Crystal  Space group  System  Theory  Remark  Result
pristine GaN(10-10)  -  ordered monolayer of the phosphonic acid C8H19O3P (R-PO(OH)2 → RPO3H* + H*, R = octyl, H* on a surface anion), coverage 4.06 molecules nm⁻², 2 per surface cell  rev-vdW-DF2  this kind of calculation missed its lab check; such changes were mostly too negative; protons moved, so the layer isn't quite the equation's product  change in work function on coating (the step in the vacuum level, with no band bending) 0.43 eV
a-In–Ga–Zn–O with cation ratio In:Ga:Zn = 5:1:6  -  O atom (bonded to 2 In and 2 Zn at 1.99 to 2.34 Å), undefected host, quenched structure no. 6  r2SCAN with semicore states  such values missed their lab check; a learned potential made the glass  quadrupole coupling C_Q of ¹⁷O -2.07 MHz
Ir(111) slab with a p(2×2) array of O adatoms in threefold fcc positions (¼ monolayer)  -  Sn atom (in ClSn; bonded to Cl, and to 3 Ir of the surface) of reacted SnCl4 (split into ClSn (on Ir) and 3 × Cl (on Ir)), adsorbed at an areal density of 0.98/nm²  PBEsol ΔSCF on r2SCAN+rVV10 geometries  not checked against measurements; other products may be lower  core-level Sn 3d5/2 binding-energy shift (relative to Sn bonded to 4 Cl in gaseous SnCl4, after adding the adsorbate-free surface's work function) -3.48 eV
a-In–Ga–Zn–O with cation ratio In:Ga:Zn = 3:1:2  -  O atom (neighbours Ga at 1.93 Å (which has 4 O), Zn at 1.98 Å (4 O), In at 2.27 Å (5 O), In at 2.31 Å (6 O); 2.77 Å from the defect) at an O vacancy (charge +2; the missing O was bonded to 2 In, 1 Ga and 1 Zn; nearest metals In at 1.9 Å, Ga at 2.0 Å, In at 2.6 Å, In at 2.9 Å and Zn at 3.2 Å)  r2SCAN with a full core hole  such values missed their lab check; a learned potential made the glass; includes a lasting rearrangement of the glass  shift of the onset of the O K-edge absorption (relative to the same atom without the defect) 0.02 eV; shift of the centroid of the O K-edge absorption (relative to the same atom without the defect) -0.06 eV
cubic yttria  -  Al-vacancy pair (AlY–VO), net charge 0, at the Y lattice position having 6 O atoms 2.25 to 2.33 Å away  r²SCAN  such values missed their lab check, which had only other elements  initial-state Y 3d binding-energy shift from the perfect crystal (mean over 2 atoms 2.9 Å from the defect's centre) 0.01 eV; initial-state Y 3d binding-energy shift from the perfect crystal (one atom 3.1 Å from the defect's centre) 0.24 eV; initial-state Y 3d binding-energy shift from the perfect crystal (one atom 3.6 Å from the defect's centre) -0.09 eV; initial-state Y 3d binding-energy shift from the perfect crystal (one atom 3.7 Å from the defect's centre) 0.18 eV; initial-state Y 3d binding-energy shift from the perfect crystal (one atom 3.8 Å from the defect's centre) -0.12 eV; initial-state Y 3d binding-energy shift from the perfect crystal (one atom 3.9 Å from the defect's centre) 0.17 eV
metathesis reaction Ta(CH3)3Cl2 + GeH4 → TaH(CH3)3Cl + GeH3Cl in the gas phase  -  -  CCSD(T)//ωB97X-D3(BJ)  not checked against measurements  reaction enthalpy at 298 K 121.1 kJ/mol
amorphous In-Ga oxide (In:Ga = 1:2)  -  O atom (neighbours Ga at 1.86 Å (which has 4 O), Ga at 1.86 Å (4 O), In at 2.19 Å (5 O); 3.72 Å from the defect) at an O vacancy (charge 0; the missing O was bonded to 1 In and 2 Ga; nearest metals Ga at 1.6 Å, In at 1.7 Å, Ga at 1.9 Å, Ga at 3.0 Å and Ga at 3.4 Å), 1 eV broadening, energy scale calibrated to ZnO's measured peak  r2SCAN with a full core hole  not checked against measurements; a learned potential made the glass  peak cross-section of the O K-edge absorption (1st of 4 peaks) 1.09 Mb; peak cross-section of the O K-edge absorption (2nd of 4 peaks) 1.00 Mb; peak cross-section of the O K-edge absorption (3rd of 4 peaks) 0.45 Mb; peak cross-section of the O K-edge absorption (4th of 4 peaks) 0.47 Mb
a-Si3N4 with 4.3 NH2/nm² and 4.3 NH/nm²  -  etch step (*N)2SiF2 + HF(g) + NH3(g) → (*N)SiF3 + *NH + NH3(g) (HF breaking the Si-N back bond, with NH3 as the proton's relay; once the site has reacted with 1 HF), cleavage of the 1.71 Å bond of the Si initially coordinated by F at 1.59 and 1.60 Å and N at 1.71 and 1.73 Å, cell area 1.16 nm²  transition-state theory on HSE06-D3(BJ)//r2SCAN+rVV10  r2SCAN+rVV10 missed its lab check on barriers; a lower path may exist; its edge-sharing tetrahedra may be unusually reactive; one patch of a glass that a learned potential made; one site of one small amorphous model; the surface is metastable, as it has a lower form  log10 of the rate constant of crossing the barrier in s⁻¹ (from the adsorbed state, 25 °C) -5.3; log10 of the rate constant of crossing the barrier in s⁻¹ (from the adsorbed state, 250 °C) 2.3; log10 of the rate constant of crossing the barrier in s⁻¹ (from the adsorbed state, 600 °C) 6.4
substrate-free Hf0.5Zr0.5O2 film 6 cation layers thick, cut parallel to the (-111) plane of the monoclinic P21/c crystal  -  alternating Hf and Zr layers, bare, 1 Ba and 1 V_O per 44 Å² cell with Ba substituted for Hf, dopants in the second cation layer  LDA on r2SCAN+rVV10 geometries  not checked against measurements  solution energy (taking up rock-salt BaO and giving off monoclinic HfO2) 1.305 eV per Ba; change on doping in the vacuum-level step (face near the dopants minus far face) -0.54 eV
O vacancy near the interface of a-SiO2 on ML MoS2  -  4.5 Å into the amorphous SiO2 from interface 1, total charge 0, reaction: Si-Si + a free H atom → Si• + H-Si, or a bridge of H  LC-ωPBE  one path at one site in one model; may include a change elsewhere in the stack; the start is hardly a minimum; not checked against measurements  forward barrier 0.01 eV; reaction energy (final less initial state) -0.79 eV
amorphous ternary oxide containing indium and gallium in a mole ratio of 1 to 5  -  12 In atoms, undefected host, quenched structure no. 4  LAK on r2SCAN geometries  such values missed their lab check, which had only other elements; a learned potential made the glass  mean size of the quadrupole coupling C_Q of ¹¹⁵In (over all) 176 MHz; mean size of the quadrupole coupling C_Q of ¹¹⁵In (over the 4 bonded to 5 O) 162 MHz; mean size of the quadrupole coupling C_Q of ¹¹⁵In (over the 8 bonded to 6 O) 183 MHz
interstitial hydrogen in amorphous indium tin zinc oxide (In:Sn:Zn = 4:1:1)  -  averaged over samples, Fermi level at E_C, chemical potential from ½H2  HSE06 (relaxed in HSE06)  a learned potential made the glass; not checked against measurements  formation energy at the most stable site (charge +1) -1.55 eV; formation energy at the most stable site (charge -1, counting only the hydride at -1) 1.09 eV
Ni (nickel)  Fm-3m, #225  (5 -1 1) facet, unreconstructed (100) vicinal  r2SCAN+rVV10 on rescaled PBEsol geometries  not checked against measurements  surface energy 2.9 J/m²
TiC (titanium carbide)  Fm-3m, #225  C-site Fe (FeC)  optB86b-vdW on r2SCAN geometries  -  magnetic moment of Fe 0 μB
gaseous Zn(MeCp)  -  name: (methylcyclopentadienyl)zinc  binary-encounter-Bethe (BEB) theory on Hartree-Fock orbitals with an ωB97M-V threshold  this method missed its lab check  peak total electron-impact ionization cross section 16.4 Å²
clean W(110)  -  C atom (bonded to 3 C and Ru) of intact adsorbed (2,4-dimethylpentadienyl)(ethylcyclopentadienyl)ruthenium, adsorbed at an areal density of 0.88/nm²  r2SCAN+rVV10  partly dissociated, with a bond stretched by over 18%  shortest bond length C-C 1.41 Å; longest bond length C-C 1.50 Å; bond length C-Ru 2.55 Å; height above the adsorbate-free surface's top heavy atom 4.4 Å